Computed values

Cs5AgBr4 (I4/mmm), K substituting for Cs (next to 6 Br), 10% K; HSE06; unit-cell parameter a: 5.217 Å; unit-cell parameter c: 36.84 Å; average distance from the dopant site to its 6 nearest neighbors: 3.589 Å; ΔV/V (per-atom volumes): -2.147 %
wurtzite-stannite Cu2CdSiS4, Sb-on-Cd substitution, 1 in 4; r²SCAN; unit-cell parameter a: 7.776 Å; b-axis lattice constant: 6.372 Å; unit-cell parameter c: 6.272 Å; average distance from the dopant site to its 4 nearest neighbors: 2.709 Å; ΔV/V (per-atom volumes): 1.626 %
C2 Ca1 Rh1 Ru1 (I-4m2), Ag-on-Ru substitution, 1 in 5; r²SCAN; unit-cell parameter a: 3.697 Å; unit-cell parameter c: 10.38 Å; average distance from the dopant site to its 4 nearest neighbors: 2.351 Å; ΔV/V (per-atom volumes): 1.050 %
AuSb2S2, Te substituting for Sb (5-fold site) in a sheet, 1 in 8; GGA-PBEsol; unit-cell parameter a: 3.758 Å; b-axis lattice constant: 7.429 Å; thickness between the outermost atoms: 7.229 Å; average distance from the dopant site to its 5 nearest neighbors: 2.702 Å; relative change in area per atom: 4.494 %
Co1 Mo1 Ru5 W1 (Amm2), Pd-on-Co substitution, 1 in 4; r²SCAN; unit-cell parameter a: 4.301 Å; b-axis lattice constant: 5.435 Å; unit-cell parameter c: 9.389 Å; average distance from the dopant site to its 12 nearest neighbors: 2.717 Å; ΔV/V (per-atom volumes): 0.900 %
Mn3Ga2Al (Cmmm); r²SCAN; unit-cell parameter a: 3.798 Å; b-axis lattice constant: 11.41 Å; unit-cell parameter c: 3.729 Å
In1 Sb5 Te9 (Cm); HSE06+D3; unit-cell parameter a: 20.63 Å; b-axis lattice constant: 4.255 Å; unit-cell parameter c: 14.10 Å; theoretical density: 6.472 g cm⁻³; mean nearest-neighbor separation: 2.978 Å; lattice parameter β (conventional cell): 129.1 degrees
dinickel germanide (Ni2Ge) (P6_3/mmc), Mo-on-Ge substitution, 16.7% Mo; r²SCAN; unit-cell parameter a: 4.021 Å; unit-cell parameter c: 5.000 Å; average distance from the dopant site to its 11 nearest neighbors: 2.526 Å; ΔV/V (per-atom volumes): 1.414 %
two-layer pseudowollastonite (CaSiO3) (C2/c); HSE06; unit-cell parameter a: 11.85 Å; b-axis lattice constant: 6.874 Å; unit-cell parameter c: 10.53 Å; lattice parameter β (conventional cell): 111.3 degrees
ordered Ga0.75Al0.25N (R3m); HSE06; unit-cell parameter a: 3.157 Å; unit-cell parameter c: 30.94 Å
ordered WVS2.5Se1.5 (P3m1), Al-on-W substitution (site 2 of 2), 1 in 6; rVV10; unit-cell parameter a: 3.289 Å; unit-cell parameter c: 24.96 Å; average distance from the dopant site to its 6 nearest neighbors: 2.539 Å; ΔV/V (per-atom volumes): 0.797 %
CsScCdBr6 (P312), Se substituting for Br, 1 in 18; HSE06; unit-cell parameter a: 7.089 Å; unit-cell parameter c: 8.227 Å; average distance from the dopant site to its 2 nearest neighbors: 2.700 Å; ΔV/V (per-atom volumes): 0.407 %
Ta2VW3 (P4/mmm); r²SCAN; unit-cell parameter a: 3.180 Å; unit-cell parameter c: 9.521 Å; theoretical density: 16.64 g cm⁻³; mean nearest-neighbor separation: 2.735 Å; minimum interatomic distance: 2.698 Å
Si2CGe (Pmm2), Sn substituting for Si (site 6 of 6), 1 in 24; r²SCAN; unit-cell parameter a: 3.494 Å; b-axis lattice constant: 3.474 Å; unit-cell parameter c: 15.10 Å; average distance from the dopant site to its 4 nearest neighbors: 2.481 Å; ΔV/V (per-atom volumes): 1.289 %
NbPdSi (Pnma), Li substituting for Si, 25% Li; r²SCAN; unit-cell parameter a: 6.461 Å; b-axis lattice constant: 3.717 Å; unit-cell parameter c: 7.448 Å; average distance from the dopant site to its 9 nearest neighbors: 2.585 Å; ΔV/V (per-atom volumes): -1.024 %
B2 Nb3 (P4/mbm), Au-on-Nb substitution (6-fold site), 1 in 18; r²SCAN; unit-cell parameter a: 6.197 Å; unit-cell parameter c: 3.319 Å; average distance from the dopant site to its 6 nearest neighbors: 2.563 Å; ΔV/V (per-atom volumes): 0.465 %
Mg2 Pt3 Zr1 (P4/mmm), Hf-on-Zr substitution, 1 in 4; r²SCAN; unit-cell parameter a: 3.109 Å; unit-cell parameter c: 10.26 Å; average distance from the dopant site to its 12 nearest neighbors: 2.929 Å; ΔV/V (per-atom volumes): 0.430 %
In5AlAs5Sb (P3m1); r²SCAN; unit-cell parameter a: 4.320 Å; unit-cell parameter c: 21.24 Å
H6 Ir1 K2 Na1 (Fm-3m); r²SCAN; unit-cell parameter a: 8.020 Å
As3 B5 In1 P3 (Cm), Si-on-As substitution (next to 3 B and 1 In), 1 in 9; r²SCAN; unit-cell parameter a: 11.46 Å; b-axis lattice constant: 3.350 Å; unit-cell parameter c: 9.999 Å; average distance from the dopant site to its 4 nearest neighbors: 2.181 Å; ΔV/V (per-atom volumes): -0.708 %
Co2Pt2Ni3 (C2/m); GGA-PBEsol; unit-cell parameter a: 8.106 Å; b-axis lattice constant: 3.593 Å; unit-cell parameter c: 5.772 Å; theoretical density: 13.67 g cm⁻³; mean nearest-neighbor separation: 2.523 Å; lattice parameter β (conventional cell): 98.65 degrees
Mo1 S1 Te1 (P3m1), I-on-S substitution (site 1 of 3), 1 in 12; r2SCAN+D3(BJ); unit-cell parameter a: 3.370 Å; unit-cell parameter c: 20.18 Å; average distance from the dopant site to its 3 nearest neighbors: 2.792 Å; ΔV/V (per-atom volumes): 2.904 %
Br4 I2 Rb2 Te1 (I4/m); r²SCAN; unit-cell parameter a: 7.789 Å; unit-cell parameter c: 11.60 Å
antifluorite magnesium silicide, Nb-on-Mg substitution, 6.25% Nb; r²SCAN; unit-cell parameter a: 6.316 Å; average distance from the dopant site to its 4 nearest neighbors: 2.670 Å; ΔV/V (per-atom volumes): -1.020 %
N3 O1 Ti8 (C2/m), P-on-N substitution (site 1 of 2), 1 in 9; r²SCAN; unit-cell parameter a: 9.586 Å; b-axis lattice constant: 6.038 Å; unit-cell parameter c: 7.102 Å; average distance from the dopant site to its 6 nearest neighbors: 2.299 Å; ΔV/V (per-atom volumes): 2.954 %
Rh3 W1 (P6_3/mmc), Ca-on-Rh substitution, 1 in 18; r²SCAN; unit-cell parameter a: 5.523 Å; unit-cell parameter c: 4.386 Å; average distance from the dopant site to its 12 nearest neighbors: 2.810 Å; ΔV/V (per-atom volumes): 2.835 %
La1 P2 Y1 (R-3m), Se-on-P substitution, 25% Se; r²SCAN; unit-cell parameter a: 4.155 Å; unit-cell parameter c: 20.51 Å; average distance from the dopant site to its 6 nearest neighbors: 3.052 Å; ΔV/V (per-atom volumes): 0.688 %
Ba1 Ca1 Fe1 N2 (C2/m); r²SCAN (remark: not the ground state); unit-cell parameter a: 12.57 Å; b-axis lattice constant: 4.976 Å; unit-cell parameter c: 8.325 Å; theoretical density: 4.405 g cm⁻³; mean nearest-neighbor separation: 2.129 Å; lattice parameter β (conventional cell): 130.8 degrees
Hg2ZnSTe2 (Cm); r²SCAN; unit-cell parameter a: 14.62 Å; b-axis lattice constant: 4.361 Å; unit-cell parameter c: 12.45 Å
Ag4 Mg6 Y1 (P-6m2), Mn-on-Mg substitution (13-fold site), 1 in 18; r²SCAN; unit-cell parameter a: 8.545 Å; unit-cell parameter c: 3.677 Å; average distance from the dopant site to its 13 nearest neighbors: 3.137 Å; ΔV/V (per-atom volumes): -0.648 %
zeta-Cu10Sn3 (P6_3/m), Mn-on-Cu substitution (site 1 of 4), 1 in 20; r²SCAN; unit-cell parameter a: 7.332 Å; unit-cell parameter c: 7.835 Å; average distance from the dopant site to its 6 nearest neighbors: 2.654 Å; ΔV/V (per-atom volumes): 1.248 %
Au2 Cu1 Sn4 (C2/m); r²SCAN (remark: doubtful: the k-mesh, or the interpolation on it, may be too coarse); unit-cell parameter a: 7.713 Å; b-axis lattice constant: 4.479 Å